cubic manganese metal (Im-3m, #229), external pressure of 10 GPa; MEAM (force field); enthalpy relative to the P63/mmc structure 10.33 meV/atom